Crystal	System	Functional	Remark	Result
amorphous Ga-Zn-O with Ga:Zn = 1:5	Zn atom (bonded to 4 O; 3.19 Å from the defect) at interstitial H (charge +1; as a hydroxyl; nearest metals Zn at 2.4 Å, Zn at 2.5 Å, Zn at 2.5 Å, Zn at 2.6 Å and Zn at 2.8 Å)	r²SCAN	such values missed their lab check; a learned potential made the glass; includes a lasting rearrangement of the glass	⁶⁷Zn NMR quadrupolar coupling parameter C_Q 22.3 MHz; electric field gradient asymmetry parameter 0.51
amorphous In-Zn-O with In:Zn = 1:5	Zn atom (bonded to 4 O; 2.44 Å from the defect) at interstitial H (charge +1; as a hydroxyl; nearest metals Zn at 2.2 Å, Zn at 2.4 Å, Zn at 2.4 Å, Zn at 2.7 Å and In at 2.7 Å)	HSE06 on r2SCAN geometries	such values missed their lab check; a learned potential made the glass; includes a lasting rearrangement of the glass	⁶⁷Zn NMR quadrupolar coupling parameter C_Q -15.3 MHz
amorphous oxide with a metal composition of In:Ga:Zn = 5:1:3	Zn atom (bonded to 4 O at 1.90 to 2.10 Å), no defects, quench #6	r2SCAN with semicore states	such values missed their lab check; a learned potential made the glass	⁶⁷Zn NMR quadrupolar coupling parameter C_Q -29.0 MHz
amorphous oxide with a metal composition of In:Ga:Zn = 2:1:3	Zn atom (bonded to 4 O at 1.93 to 2.16 Å) (the higher in coupling of 2 such), no defects, quench #6	LAK on r2SCAN geometries	such values missed their lab check; a learned potential made the glass	⁶⁷Zn NMR quadrupolar coupling parameter C_Q 22.5 MHz
amorphous oxide with a metal composition of In:Ga:Zn = 5:1:6	Zn atom (bonded to 5 O; to 6 O without the defect; 2.67 Å from the defect) at an O vacancy holding one H (charge +1; as H on metal; the missing O was bonded to 2 In and 2 Zn; nearest metals In at 1.8 Å, In at 2.1 Å, Zn at 2.4 Å, Zn at 2.7 Å and Zn at 2.9 Å)	LAK on r2SCAN geometries	such values missed their lab check; a learned potential made the glass; includes a lasting rearrangement of the glass	⁶⁷Zn NMR quadrupolar coupling parameter C_Q -20.7 MHz
amorphous oxide with a metal composition of In:Ga:Zn = 3:1:1	Zn atom (bonded to 4 O; 2.70 Å from the defect) at interstitial H (charge -1; as H on metal; nearest metals In at 1.9 Å, In at 2.0 Å, Zn at 2.7 Å, Ga at 2.9 Å and In at 3.4 Å)	LAK on r2SCAN geometries	such values missed their lab check; a learned potential made the glass; usually not the lowest form at this charge	⁶⁷Zn NMR quadrupolar coupling parameter C_Q 26.9 MHz
amorphous In-Zn oxide (In:Zn = 2:1)	Zn atom (bonded to 4 O at 1.86 to 2.09 Å), defect-free, quenched sample 6	LAK on r2SCAN geometries	such values missed their lab check; a learned potential made the glass	⁶⁷Zn NMR quadrupolar coupling parameter C_Q 26.2 MHz
amorphous In-Zn-O with In:Zn = 1:1	Zn atom (bonded to 4 O; 2.49 Å from the defect) at interstitial H (charge +1; as a hydroxyl; nearest metals Zn at 2.5 Å, Zn at 2.5 Å, In at 2.7 Å, In at 3.0 Å and In at 3.0 Å)	r²SCAN	such values missed their lab check; a learned potential made the glass	⁶⁷Zn NMR quadrupolar coupling parameter C_Q -16.0 MHz; electric field gradient asymmetry parameter 0.59
amorphous In-Zn-O with In:Zn = 1:3	Zn atom (bonded to 4 O; 3.39 Å from the defect) at an O vacancy holding one H (charge -1; as H on metal; the missing O was bonded to 2 In and 1 Zn; nearest metals Zn at 1.9 Å, In at 2.1 Å, In at 2.2 Å, Zn at 2.6 Å and Zn at 2.9 Å)	HSE06 on r2SCAN geometries	such values missed their lab check; a learned potential made the glass; it may ionize in a larger cell; metals trap two of the electrons, and in HSE06 such forms are almost never as stable as charge +1	⁶⁷Zn NMR quadrupolar coupling parameter C_Q 11.1 MHz
amorphous Ga-Zn-O with Ga:Zn = 5:1	Zn atom (bonded to 4 O at 1.97 to 2.04 Å), no defects, quench #6	r2SCAN with semicore states	such values missed their lab check; a learned potential made the glass	⁶⁷Zn NMR quadrupolar coupling parameter C_Q 16.6 MHz
amorphous oxide with a metal composition of In:Ga:Zn = 1:3:6	Zn atom (bonded to 4 O; 3.70 Å from the defect) at interstitial H (charge +1; as a hydroxyl; nearest metals Ga at 2.5 Å, Zn at 2.6 Å, In at 3.0 Å, Zn at 3.0 Å and Zn at 3.1 Å)	HSE06 on r2SCAN geometries	such values missed their lab check; a learned potential made the glass	⁶⁷Zn NMR quadrupolar coupling parameter C_Q 17.2 MHz
amorphous oxide with a metal composition of In:Ga:Zn = 1:2:1	Zn atom (bonded to 4 O at 1.94 to 2.03 Å), no defects, quench #5	r2SCAN with semicore states	such values missed their lab check; a learned potential made the glass	⁶⁷Zn NMR quadrupolar coupling parameter C_Q 16.9 MHz
amorphous In-Zn-O with In:Zn = 1:2	Zn atom (bonded to 4 O at 1.90 to 2.14 Å), no defects, quench #5	r2SCAN with semicore states	such values missed their lab check; a learned potential made the glass	⁶⁷Zn NMR quadrupolar coupling parameter C_Q 26.1 MHz
amorphous Ga-Zn-O with Ga:Zn = 2:1	Zn atom (bonded to 4 O at 1.89 to 2.02 Å), no defects, quench #3	r2SCAN with semicore states	such values missed their lab check; a learned potential made the glass	⁶⁷Zn NMR quadrupolar coupling parameter C_Q 18.7 MHz
amorphous Ga-Zn-O with Ga:Zn = 1:2	Zn atom (bonded to 4 O; 2.84 Å from the defect) at an O vacancy (charge 0; the missing O was bonded to 1 Ga and 3 Zn; nearest metals Zn at 1.4 Å, Ga at 1.7 Å, Zn at 2.5 Å, Zn at 2.7 Å and Zn at 2.8 Å)	HSE06 on r2SCAN geometries	such values missed their lab check; a learned potential made the glass	⁶⁷Zn NMR quadrupolar coupling parameter C_Q -18.5 MHz
amorphous oxide with a metal composition of In:Ga:Zn = 10:1:1	Zn atom (bonded to 4 O; 3.96 Å from the defect) at interstitial H (charge -1; as H on metal; nearest metals In at 1.8 Å, Zn at 2.2 Å, In at 2.8 Å, In at 3.2 Å and In at 3.2 Å)	r²SCAN	such values missed their lab check; a learned potential made the glass; usually not the lowest form at this charge; includes a lasting rearrangement of the glass	⁶⁷Zn NMR quadrupolar coupling parameter C_Q 14.6 MHz; electric field gradient asymmetry parameter 0.82
amorphous oxide with a metal composition of In:Ga:Zn = 2:3:1	Zn atom (bonded to 4 O at 1.93 to 2.02 Å), no defects, quench #5	r2SCAN with semicore states	such values missed their lab check; a learned potential made the glass	⁶⁷Zn NMR quadrupolar coupling parameter C_Q -11.9 MHz
a-InGaZnO4	Zn atom (bonded to 5 O; 2.86 Å from the defect) at an O vacancy with one H 2.7 Å away (charge -1; as H on metal; the missing O was bonded to 1 In and 2 Zn; the metals nearest to the vacant site are Zn at 1.2 Å, Zn at 1.8 Å, In at 2.3 Å, Ga at 2.9 Å and Ga at 2.9 Å)	HSE06 on r2SCAN geometries	such values missed their lab check; a learned potential made the glass; metals trap two of the electrons, and in HSE06 such forms are almost never as stable as charge +1	⁶⁷Zn NMR quadrupolar coupling parameter C_Q -14.6 MHz
amorphous oxide with a metal composition of In:Ga:Zn = 1:1:4	Zn atom (bonded to 4 O; 3.96 Å from the defect) at interstitial H (charge +1; as a hydroxyl; nearest metals Zn at 2.3 Å, Ga at 2.6 Å, Ga at 2.7 Å, In at 2.9 Å and Zn at 2.9 Å)	HSE06 on r2SCAN geometries	such values missed their lab check; a learned potential made the glass	⁶⁷Zn NMR quadrupolar coupling parameter C_Q -32.5 MHz
amorphous Ga-Zn oxide (Ga:Zn = 1:1)	Zn atom (bonded to 4 O at 1.92 to 2.09 Å), defect-free, quenched sample 6	r2SCAN with semicore states	such values missed their lab check; a learned potential made the glass	⁶⁷Zn NMR quadrupolar coupling parameter C_Q 21.7 MHz
amorphous oxide with a metal composition of In:Ga:Zn = 1:4:1	Zn atom (bonded to 4 O; 2.73 Å from the defect) at interstitial H (charge -1; as a hydroxyl; nearest metals Ga at 2.4 Å, Ga at 2.6 Å, Zn at 2.7 Å, Ga at 2.8 Å and In at 3.0 Å)	LAK on r2SCAN geometries	such values missed their lab check; a learned potential made the glass; it may ionize in a larger cell; metals trap two of the electrons, and in HSE06 such forms are almost never as stable as charge +1	⁶⁷Zn NMR quadrupolar coupling parameter C_Q 16.9 MHz
amorphous oxide with a metal composition of In:Ga:Zn = 1:3:2	Zn atom (bonded to 4 O; 3.44 Å from the defect) at an O vacancy holding two H (charge 0; as two H on metals; the missing O was bonded to 2 Ga and 2 Zn; nearest metals Zn at 1.9 Å, Ga at 2.0 Å, Ga at 2.1 Å, Zn at 2.4 Å and Zn at 3.4 Å)	LAK on r2SCAN geometries	such values missed their lab check; a learned potential made the glass	⁶⁷Zn NMR quadrupolar coupling parameter C_Q 27.9 MHz